Rh4Zn3Sb [Im-3m] by G0W0@r²SCAN -> τe at 2 eV (G₀W₀) 9.9 fs, inelastic mean free path of electrons at 2 eV from one-shot GW 8.6 nm, inelastic mean free path of electrons at 5 eV from one-shot GW 1.7 nm, G0W0 quasiparticle lifetime of holes 2 eV below the Fermi level 4.5 fs, hole λ_inel (2 eV, G₀W₀) 1.1 nm
Nb3Te [Pm-3n] by G0W0@r²SCAN -> τe at 2 eV (G₀W₀) 10.5 fs, inelastic mean free path of electrons at 2 eV from one-shot GW 3.9 nm, inelastic mean free path of electrons at 5 eV from one-shot GW 0.6 nm, G0W0 quasiparticle lifetime of holes 2 eV below the Fermi level 8.1 fs, hole λ_inel (2 eV, G₀W₀) 2.51 nm
WC-type ZrSe by G0W0@r²SCAN -> τe at 2 eV (G₀W₀) 9.5 fs, inelastic mean free path of electrons at 2 eV from one-shot GW 4.7 nm, inelastic mean free path of electrons at 5 eV from one-shot GW 0.9 nm, G0W0 quasiparticle lifetime of holes 2 eV below the Fermi level 6.2 fs, hole λ_inel (2 eV, G₀W₀) 3.0 nm
ZrTi3C4 [Cmmm] by G0W0@r²SCAN -> τe at 2 eV (G₀W₀) 18.4 fs, inelastic mean free path of electrons at 2 eV from one-shot GW 8.1 nm, inelastic mean free path of electrons at 5 eV from one-shot GW 1.2 nm, G0W0 quasiparticle lifetime of holes 2 eV below the Fermi level 16.6 fs, hole λ_inel (2 eV, G₀W₀) 7.0 nm
Sr3Si4 [Immm] by G0W0@r²SCAN -> τe at 2 eV (G₀W₀) 4.0 fs, inelastic mean free path of electrons at 2 eV from one-shot GW 2.0 nm, inelastic mean free path of electrons at 5 eV from one-shot GW 0.8 nm, G0W0 quasiparticle lifetime of holes 2 eV below the Fermi level 5.5 fs, hole λ_inel (2 eV, G₀W₀) 1.7 nm
B2 rhodium aluminide by G0W0@r²SCAN -> τe at 2 eV (G₀W₀) 5.4 fs, inelastic mean free path of electrons at 2 eV from one-shot GW 6.0 nm, inelastic mean free path of electrons at 5 eV from one-shot GW 2.9 nm, G0W0 quasiparticle lifetime of holes 2 eV below the Fermi level 12.7 fs, hole λ_inel (2 eV, G₀W₀) 6.8 nm
Ti3Bi2 [P4/nmm], start: r²SCAN by G0W0@r²SCAN -> τe at 2 eV (G₀W₀) 4.0 fs, inelastic mean free path of electrons at 2 eV from one-shot GW 0.6 nm, G0W0 quasiparticle lifetime of holes 2 eV below the Fermi level 2.8 fs, hole λ_inel (2 eV, G₀W₀) 0.6 nm, inelastic mean free path of electrons at 5 eV from one-shot GW 0.4 nm
Pd3Tl2S2 [R-3m] by G0W0@r²SCAN -> τe at 2 eV (G₀W₀) 7.3 fs, inelastic mean free path of electrons at 2 eV from one-shot GW 5.4 nm, inelastic mean free path of electrons at 5 eV from one-shot GW 1.1 nm, G0W0 quasiparticle lifetime of holes 2 eV below the Fermi level 3.8 fs, hole λ_inel (2 eV, G₀W₀) 0.58 nm
SrCa2Rh [Pnma], start: r²SCAN by G0W0@r²SCAN -> τe at 2 eV (G₀W₀) 3.9 fs, inelastic mean free path of electrons at 2 eV from one-shot GW 0.7 nm, G0W0 quasiparticle lifetime of holes 2 eV below the Fermi level 5.2 fs, hole λ_inel (2 eV, G₀W₀) 0.4 nm, inelastic mean free path of electrons at 5 eV from one-shot GW 0.2 nm
ZrHSe [P-6m2] by G0W0@r²SCAN -> τe at 2 eV (G₀W₀) 2.17 fs, inelastic mean free path of electrons at 2 eV from one-shot GW 1.0 nm
Zr3TaC4 [Pm-3m] by G0W0@r²SCAN -> τe at 2 eV (G₀W₀) 10.4 fs, inelastic mean free path of electrons at 2 eV from one-shot GW 7.8 nm, inelastic mean free path of electrons at 5 eV from one-shot GW 1.2 nm, G0W0 quasiparticle lifetime of holes 2 eV below the Fermi level 16.5 fs, hole λ_inel (2 eV, G₀W₀) 12.0 nm
Sc3Se2S2 [C2/m] by G0W0@r²SCAN -> τe at 2 eV (G₀W₀) 1.9 fs, inelastic mean free path of electrons at 2 eV from one-shot GW 0.3 nm, inelastic mean free path of electrons at 5 eV from one-shot GW 0.9 nm, G0W0 quasiparticle lifetime of holes 2 eV below the Fermi level 19.7 fs, hole λ_inel (2 eV, G₀W₀) 5.5 nm
ZrTiPt6 [P6_3/mmc] by G0W0@r²SCAN -> τe at 2 eV (G₀W₀) 5.5 fs, inelastic mean free path of electrons at 2 eV from one-shot GW 1.3 nm, inelastic mean free path of electrons at 5 eV from one-shot GW 0.7 nm, G0W0 quasiparticle lifetime of holes 2 eV below the Fermi level 9.4 fs, hole λ_inel (2 eV, G₀W₀) 2.5 nm
NbSi [Cmcm] by G0W0@r²SCAN -> τe at 2 eV (G₀W₀) 6.6 fs, inelastic mean free path of electrons at 2 eV from one-shot GW 2.7 nm, inelastic mean free path of electrons at 5 eV from one-shot GW 1.1 nm, G0W0 quasiparticle lifetime of holes 2 eV below the Fermi level 8.1 fs, hole λ_inel (2 eV, G₀W₀) 3.5 nm
V3C [P6_322] by G0W0@r²SCAN -> τe at 2 eV (G₀W₀) 3.9 fs, inelastic mean free path of electrons at 2 eV from one-shot GW 0.7 nm, inelastic mean free path of electrons at 5 eV from one-shot GW 0.2 nm, G0W0 quasiparticle lifetime of holes 2 eV below the Fermi level 4.0 fs, hole λ_inel (2 eV, G₀W₀) 0.5 nm
Sc2In3 [P4/m] by G0W0@r²SCAN -> τe at 2 eV (G₀W₀) 4.4 fs, inelastic mean free path of electrons at 2 eV from one-shot GW 0.9 nm, inelastic mean free path of electrons at 5 eV from one-shot GW 0.5 nm, G0W0 quasiparticle lifetime of holes 2 eV below the Fermi level 4.3 fs, hole λ_inel (2 eV, G₀W₀) 2.5 nm
Y2Ga3 [I4/mmm] by G0W0@r²SCAN -> τe at 2 eV (G₀W₀) 4.6 fs, inelastic mean free path of electrons at 2 eV from one-shot GW 2.4 nm, inelastic mean free path of electrons at 5 eV from one-shot GW 0.7 nm, G0W0 quasiparticle lifetime of holes 2 eV below the Fermi level 5.0 fs, hole λ_inel (2 eV, G₀W₀) 2.6 nm
LuCuGe [P-6m2] by G0W0@r²SCAN -> τe at 2 eV (G₀W₀) 6.5 fs, inelastic mean free path of electrons at 2 eV from one-shot GW 3.6 nm, inelastic mean free path of electrons at 5 eV from one-shot GW 1.2 nm, G0W0 quasiparticle lifetime of holes 2 eV below the Fermi level 5.2 fs, hole λ_inel (2 eV, G₀W₀) 3.0 nm
Zr2GaC MAX phase by G0W0@r²SCAN -> τe at 2 eV (G₀W₀) 8.6 fs, inelastic mean free path of electrons at 2 eV from one-shot GW 5.1 nm, inelastic mean free path of electrons at 5 eV from one-shot GW 0.9 nm, G0W0 quasiparticle lifetime of holes 2 eV below the Fermi level 6.4 fs, hole λ_inel (2 eV, G₀W₀) 2.0 nm
Ba2Pd2Sn [Immm], start: r²SCAN by G0W0@r²SCAN -> τe at 2 eV (G₀W₀) 5.8 fs, inelastic mean free path of electrons at 2 eV from one-shot GW 2.1 nm, G0W0 quasiparticle lifetime of holes 2 eV below the Fermi level 6.9 fs, hole λ_inel (2 eV, G₀W₀) 1.6 nm, inelastic mean free path of electrons at 5 eV from one-shot GW 0.77 nm
MgAg5Al2 [I4/mmm] by G0W0@r²SCAN -> τe at 2 eV (G₀W₀) 19.7 fs, inelastic mean free path of electrons at 2 eV from one-shot GW 19.9 nm, inelastic mean free path of electrons at 5 eV from one-shot GW 3.8 nm, G0W0 quasiparticle lifetime of holes 2 eV below the Fermi level 12.6 fs, hole λ_inel (2 eV, G₀W₀) 10.1 nm
MoCu4Si3 [P4/mmm] by G0W0@r²SCAN -> τe at 2 eV (G₀W₀) 7.8 fs, inelastic mean free path of electrons at 2 eV from one-shot GW 4.6 nm, inelastic mean free path of electrons at 5 eV from one-shot GW 1.9 nm, G0W0 quasiparticle lifetime of holes 2 eV below the Fermi level 8.1 fs, hole λ_inel (2 eV, G₀W₀) 3.6 nm
TiV2C [P4/nmm], start: r²SCAN by G0W0@r²SCAN -> τe at 2 eV (G₀W₀) 6.0 fs, inelastic mean free path of electrons at 2 eV from one-shot GW 1.0 nm, G0W0 quasiparticle lifetime of holes 2 eV below the Fermi level 4.1 fs, hole λ_inel (2 eV, G₀W₀) 0.8 nm, inelastic mean free path of electrons at 5 eV from one-shot GW 0.4 nm
MnP-type iridium monosilicide [Pnma] by G0W0@r²SCAN -> τe at 2 eV (G₀W₀) 8.9 fs, inelastic mean free path of electrons at 2 eV from one-shot GW 4.9 nm, inelastic mean free path of electrons at 5 eV from one-shot GW 2.3 nm, G0W0 quasiparticle lifetime of holes 2 eV below the Fermi level 4.4 fs, hole λ_inel (2 eV, G₀W₀) 1.3 nm
Cr3Si-type Nb3Sb by G0W0@r²SCAN -> τe at 2 eV (G₀W₀) 12.2 fs, inelastic mean free path of electrons at 2 eV from one-shot GW 6.0 nm, inelastic mean free path of electrons at 5 eV from one-shot GW 0.6 nm, G0W0 quasiparticle lifetime of holes 2 eV below the Fermi level 5.1 fs, hole λ_inel (2 eV, G₀W₀) 1.3 nm
Li3Ni4Cu [Pmna] by G0W0@r²SCAN -> τe at 2 eV (G₀W₀) 5.1 fs, inelastic mean free path of electrons at 2 eV from one-shot GW 3.9 nm, inelastic mean free path of electrons at 5 eV from one-shot GW 1.35 nm, G0W0 quasiparticle lifetime of holes 2 eV below the Fermi level 1.7 fs, hole λ_inel (2 eV, G₀W₀) 0.2 nm
TiGaAl2 [I4/mmm] by G0W0@r²SCAN -> τe at 2 eV (G₀W₀) 8.0 fs, inelastic mean free path of electrons at 2 eV from one-shot GW 2.3 nm, inelastic mean free path of electrons at 5 eV from one-shot GW 1.3 nm, G0W0 quasiparticle lifetime of holes 2 eV below the Fermi level 5.5 fs, hole λ_inel (2 eV, G₀W₀) 4.6 nm
Na3Sr3Zn [Imm2] by G0W0@r²SCAN -> τe at 2 eV (G₀W₀) 2.63 fs, inelastic mean free path of electrons at 2 eV from one-shot GW 0.8 nm, inelastic mean free path of electrons at 5 eV from one-shot GW 0.2 nm, G0W0 quasiparticle lifetime of holes 2 eV below the Fermi level 1.7 fs, hole λ_inel (2 eV, G₀W₀) 0.8 nm
ScNi [Pm-3m] by G0W0@r²SCAN -> τe at 2 eV (G₀W₀) 7.4 fs, inelastic mean free path of electrons at 2 eV from one-shot GW 2.0 nm, inelastic mean free path of electrons at 5 eV from one-shot GW 0.4 nm, G0W0 quasiparticle lifetime of holes 2 eV below the Fermi level 4.7 fs, hole λ_inel (2 eV, G₀W₀) 0.7 nm
shandite-type Rh3In2S2 by G0W0@r²SCAN -> τe at 2 eV (G₀W₀) 5.1 fs, inelastic mean free path of electrons at 2 eV from one-shot GW 2.3 nm, inelastic mean free path of electrons at 5 eV from one-shot GW 1.3 nm, G0W0 quasiparticle lifetime of holes 2 eV below the Fermi level 3.0 fs, hole λ_inel (2 eV, G₀W₀) 0.68 nm
Nb2B [I4/mcm] by G0W0@r²SCAN -> τe at 2 eV (G₀W₀) 9.1 fs, inelastic mean free path of electrons at 2 eV from one-shot GW 5.6 nm, inelastic mean free path of electrons at 5 eV from one-shot GW 0.6 nm, G0W0 quasiparticle lifetime of holes 2 eV below the Fermi level 7.6 fs, hole λ_inel (2 eV, G₀W₀) 1.8 nm
Sc2N [R-3m] by G0W0@r²SCAN -> τe at 2 eV (G₀W₀) 2.62 fs, inelastic mean free path of electrons at 2 eV from one-shot GW 0.9 nm, inelastic mean free path of electrons at 5 eV from one-shot GW 0.2 nm, G0W0 quasiparticle lifetime of holes 2 eV below the Fermi level 1.9 fs, hole λ_inel (2 eV, G₀W₀) 0.7 nm